First-principles data

[r2SCAN on HSE06 geometries] HZO in Pc, H_i–W_Hf center, polar orthorhombic phase, Hf and Zr in alternate (001) planes, charge 0, spin 1/2, about C1 symmetry, nucleus: O with 1 Hf at 2.10 Å, 1 H at 2.11 Å, 2 Zr at 2.15 to 2.26 Å and 1 W at 2.22 Å, 2.22 Å from the atom with the most spin: eQV_zz/h at the ¹⁷O nucleus = -3.48 MHz, N↑ − N↓ in the atom's Voronoi cell = 0.016 electrons
[r2SCAN on HSE06 geometries] anatase titanium dioxide, Cr_Ti defect, charge +2, spin 1, about Cs symmetry, nucleus: O with 3 Ti at 1.92 to 1.99 Å, 4.35 Å from the atom with the most spin, mean of 2 alike (remark: a lower, rearranged state exists; the ground state is unsure): eQV_zz/h at the ¹⁷O nucleus = -0.95 MHz, N↑ − N↓ in the atom's Voronoi cell = 0.035 electrons
[r2SCAN on HSE06 geometries] polar orthorhombic hafnia in Pca2_1, Ti_Hf defect, charge -1, spin 1/2, about C1 symmetry, nucleus: O with 2 Hf at 2.02 to 2.10 Å and 1 Ti at 2.10 Å, 2.1 Å from the atom with the most spin (remark: the electron may be partly the host's own): eQV_zz/h at the ¹⁷O nucleus = 1.41 MHz, N↑ − N↓ in the atom's Voronoi cell = 0.007 electrons
[r2SCAN on HSE06 geometries] α-quartz silica, K_i–B_Si center, charge +1, spin 1/2, about C1 symmetry, nucleus: O with 2 Si at 1.60 to 1.62 Å, 2.48 Å from the atom with the most spin: eQV_zz/h at the ¹⁷O nucleus = -4.53 MHz, N↑ − N↓ in the atom's Voronoi cell = 0.076 electrons
[r2SCAN on HSE06 geometries] θ-aluminum oxide in C2/m, H_i–Hf_Al center, charge +1, spin 1/2, on the Al site with 6 O at a mean 1.93 Å, about Cs symmetry, nucleus: O with 1 H at 1.09 Å and 3 Al at 1.83 to 2.01 Å, 1.09 Å from the atom with the most spin (remark: this charge is never the stable one): eQV_zz/h at the ¹⁷O nucleus = -3.77 MHz, N↑ − N↓ in the atom's Voronoi cell = 0.127 electrons
[PBEsol on HSE06 geometries] monoclinic ZrO2 in P21/c, Hf on Zr's site next to N on O's site, charge 0, spin 1/2, on the O site with 3 Zr at a mean 2.09 Å, about C1 symmetry, nucleus: O with 3 Zr at 2.04 to 2.17 Å, 2.79 Å from the atom with the most spin (remark: this charge is never the stable one; the sign means little, as η is near 1): eQV_zz/h at the ¹⁷O nucleus = -0.93 MHz
[r2SCAN on HSE06 geometries] β-gallium(III) oxide in C2/m, O_i–Sn_Ga center, charge 0, spin 1/2, on the Ga site with 6 O at a mean 2.00 Å, about C1 symmetry, nucleus: O with 3 Ga at 1.84 to 1.93 Å, 2.15 Å from the atom with the most spin (remark: this charge is never the stable one): eQV_zz/h at the ¹⁷O nucleus = 3.63 MHz, N↑ − N↓ in the atom's Voronoi cell = 0.181 electrons
[PBEsol on HSE06 geometries] B4 zinc oxide, Va_Zn–Ag_Zn center, charge -2, spin 1/2, about Cs symmetry, nucleus: O with 2 Zn at 1.89 Å and 1 Ag at 1.97 Å, 1.97 Å from the atom with the most spin (remark: the sign means little, as η is near 1): eQV_zz/h at the ¹⁷O nucleus = 5.40 MHz